β-Sr₂SiO₄, strontium vacancy, 4e (0.31, 0.16, 0.08)
functional: DFT-HSE06
(0/+2) transition level above the valence band: 0.28 eV
(0/+2) transition level below the conduction band: 6.06 eV
(−1/0) acceptor level above the valence band: 0.94 eV
(−1/0) acceptor level below the conduction band: 5.40 eV
(−2/−1) double acceptor level above the valence band: 1.25 eV
(−2/−1) double acceptor level below the conduction band: 5.09 eV

Al4 Cd1 S1 Sb4 in R3m, antimony on the sulfur site
functional: DD-RSH-CAM
(−1/0) acceptor level above the valence band: 0.05 eV
(−1/0) acceptor level below the conduction band: 1.40 eV

Al1 N1 in F4̄3m, nitrogen interstitial
functional: DFT-HSE06
(+1/+2) double donor level above the valence band: 0.52 eV
(+1/+2) double donor level below the conduction band: 4.04 eV
(0/+1) donor level above the valence band: 2.31 eV
(0/+1) donor level below the conduction band: 2.25 eV
(−1/0) acceptor level above the valence band: 3.07 eV
(−1/0) acceptor level below the conduction band: 1.49 eV

VO(PO4) in P4/n, Co on V's site
functional: DFT-HSE06
(−1/+1) transition level above the valence band: 1.01 eV
(−1/+1) transition level below the conduction band: 2.09 eV
(−2/−1) double acceptor level above the valence band: 2.15 eV
(−2/−1) double acceptor level below the conduction band: 0.95 eV

ordered Mg₀.₅Zn₀.₅Se in I4̄2d, zinc on the selenium site
functional: DFT-HSE06
(−1/0) acceptor level above the valence band: 2.96 eV
(−1/0) acceptor level below the conduction band: 0.10 eV

Cu2 In2 S1 Se3 in C2, fluorine atom occupying a sulfur lattice site
functional: DFT-HSE06
(0/+1) donor level above the valence band: 0.88 eV
(0/+1) donor level below the conduction band: 0.00 eV

h-BN, boron–vacancy defect pair (B_N–V_N)
functional: DFT-r2SCAN
remark: B_N–v_N(-2) has rearranged away from the named sites; B_N–v_N(-3) has rearranged away from the named sites; B_N–v_N(-3) may not be converged; at or just beyond a band edge in HSE06
(−3/−2) triple acceptor level above the valence band: 5.12 eV

Hg2 Mg1 S3 in Cmc2₁, mercury on the sulfur site
functional: DFT-HSE06
(+1/+2) double donor level above the valence band: 1.70 eV
(+1/+2) double donor level below the conduction band: 0.05 eV
(0/+1) donor level above the valence band: 1.74 eV
(0/+1) donor level below the conduction band: 0.01 eV

diamond-cubic Ge, gallium–fluorine defect pair (Ga_Ge–Fᵢ)
functional: DFT-HSE06
(−2/0) transition level above the valence band: 0.61 eV
(−2/0) transition level below the conduction band: 0.13 eV

N2 W1 Zn1 in P6₃/mmc, hydrogen interstitial defect
functional: DD-RSH-CAM
(0/+1) donor level above the valence band: 0.84 eV
(0/+1) donor level below the conduction band: 0.00 eV

F4 La2 S2 Sr1 in I4/mmm, sulfur vacancy
functional: DFT-HSE06
remark: further charges may be stable
(+1/+2) double donor level above the valence band: 2.22 eV
(+1/+2) double donor level below the conduction band: 0.53 eV

monoclinic ZrO₂ in P2₁/c, gallium–tantalum defect pair (Ga_Zr–Ta_Zr)
functional: DFT-HSE06
(0/+1) donor level above the valence band: 0.55 eV
(0/+1) donor level below the conduction band: 4.65 eV
(−1/0) acceptor level above the valence band: 4.81 eV
(−1/0) acceptor level below the conduction band: 0.40 eV

ordered Hg₀.₅Zn₀.₅Se in Pna2₁, fluorine atom occupying a selenium lattice site, 4a position with (x, y, z) = (0.07, 0.61, 0.65)
functional: DFT-HSE06
(0/+1) donor level above the valence band: 1.07 eV
(0/+1) donor level below the conduction band: 0.00 eV

ordered Hf₀.₅Zr₀.₅O₂ in Pc, scandium–tungsten defect pair (Sc_Hf–W_Hf), ordered alloy structure
functional: DFT-HSE06
remark: some electrons of Sc_Hf–W_Hf(-4) may be the host's own
(−4/−2) transition level above the valence band: 5.13 eV
(−4/−2) transition level below the conduction band: 0.46 eV

Cu1 Hf1 S4 Sc1 in Imma, scandium on the hafnium site
functional: DD-RSH-CAM
(−1/0) acceptor level above the valence band: 0.01 eV
(−1/0) acceptor level below the conduction band: 1.18 eV

Be2 O10 P3 Rb1 in C2/c, oxygen vacancy, 8f site at (0.2, 0.12, 0.6)
functional: DD-RSH-CAM
remark: further charges may be stable
(0/+2) transition level above the valence band: 4.65 eV
(0/+2) transition level below the conduction band: 6.16 eV

B6 Br1 Cs3 H12 Se4 in P6₃mc, silicon atom occupying a boron lattice site, 6c (0.44, 0.56, 0.67)
functional: DFT-HSE06
(−1/+1) transition level above the valence band: 3.19 eV
(−1/+1) transition level below the conduction band: 2.43 eV

beta-BaZrF₆, hydrogen interstitial defect
functional: DD-RSH-CAM
(−1/+1) transition level above the valence band: 8.77 eV
(−1/+1) transition level below the conduction band: 3.70 eV

monoclinic LaTaO₄, tantalum interstitial
functional: DFT-HSE06
remark: further charges may be stable
(+3/+5) transition level above the valence band: 3.90 eV
(+3/+5) transition level below the conduction band: 1.13 eV
(+1/+3) transition level above the valence band: 4.31 eV
(+1/+3) transition level below the conduction band: 0.72 eV

MgSiAsP in I212121, Si on Mg's site
functional: DFT-HSE06
(+1/+2) double donor level above the valence band: 1.16 eV
(+1/+2) double donor level below the conduction band: 0.73 eV
(0/+1) donor level above the valence band: 1.40 eV
(0/+1) donor level below the conduction band: 0.50 eV

orthorhombic V₂O₅ in Pmmn, titanium atom occupying a vanadium lattice site
functional: r2SCAN+rVV10 with HSE06 band edges
(+1/+2) double donor level above the valence band: 1.28 eV
(+1/+2) double donor level below the conduction band: 1.99 eV
(−1/+1) transition level above the valence band: 1.52 eV
(−1/+1) transition level below the conduction band: 1.74 eV

monoclinic ZnAs₂, germanium atom occupying an arsenic lattice site, 4e (0.39, 0.58, 0.72)
functional: r2SCAN with HSE06 band edges
(−1/0) acceptor level above the valence band: 0.03 eV
(−1/0) acceptor level below the conduction band: 0.88 eV

tetragonal As₂O₅, fluorine atom occupying an oxygen lattice site, 4a position with (x, y, z) = (0.44, 0.44, 0)
functional: DD-RSH-CAM
remark: further charges may be stable
(−1/+1) transition level above the valence band: 5.13 eV
(−1/+1) transition level below the conduction band: 0.71 eV

F7 K1 Sc2 in Cmmm, magnesium atom occupying a scandium lattice site
functional: DFT-HSE06
remark: further charges may be stable
(−1/0) acceptor level above the valence band: 1.71 eV
(−1/0) acceptor level below the conduction band: 6.63 eV

Ga4 Hg1 P4 Se1 in R3m, selenium vacancy
functional: DD-RSH-CAM
remark: further charges may be stable
(0/+2) transition level above the valence band: 0.15 eV
(0/+2) transition level below the conduction band: 1.60 eV
(−2/0) transition level above the valence band: 1.18 eV
(−2/0) transition level below the conduction band: 0.57 eV

Al7 N8 Y1 in Cm, nitrogen interstitial
functional: DFT-HSE06
(+2/+3) triple donor level above the valence band: 0.28 eV
(+2/+3) triple donor level below the conduction band: 4.25 eV
(−1/0) acceptor level above the valence band: 2.37 eV
(−1/0) acceptor level below the conduction band: 2.16 eV
(−3/−1) transition level above the valence band: 4.34 eV
(−3/−1) transition level below the conduction band: 0.18 eV

NaBS2O8 in P2/c, Be on B's site
functional: DFT-HSE06
remark: further charges may be stable
(−1/0) acceptor level above the valence band: 1.07 eV
(−1/0) acceptor level below the conduction band: 7.18 eV

Cd2 Hg1 Se3 in Cc, cadmium vacancy, 4a position with (x, y, z) = (0.0, 0.25, 0.5)
functional: r2SCAN+rVV10 with HSE06 band edges
remark: further charges may be stable
(0/+2) transition level above the valence band: 0.30 eV
(0/+2) transition level below the conduction band: 0.64 eV
(−2/0) transition level above the valence band: 0.39 eV
(−2/0) transition level below the conduction band: 0.54 eV

Cd1 Hg2 S4 Zn1 in I4̄2m, sulfur vacancy
functional: r2SCAN with HSE06 band edges
remark: further charges may be stable
(0/+2) transition level above the valence band: 0.84 eV
(0/+2) transition level below the conduction band: 0.53 eV

Al2 Ga1 P3 in Cc, silicon atom occupying a gallium lattice site
functional: r2SCAN with HSE06 band edges
(0/+1) donor level above the valence band: 2.24 eV
(0/+1) donor level below the conduction band: 0.05 eV

Ac2 Cs2 Se6 Zr1 in C2/m, nitrogen atom occupying a selenium lattice site, 4i Wyckoff site with reduced coordinates (0.23, 0, 0.31)
functional: DD-RSH-CAM
(+1/+2) double donor level above the valence band: 0.94 eV
(+1/+2) double donor level below the conduction band: 2.43 eV
(−1/+1) transition level above the valence band: 1.19 eV
(−1/+1) transition level below the conduction band: 2.18 eV

cubic diamond (C), divacancy (V_C–V_C)
functional: DFT-HSE06
(−2/−1) double acceptor level above the valence band: 3.07 eV
(−2/−1) double acceptor level below the conduction band: 2.24 eV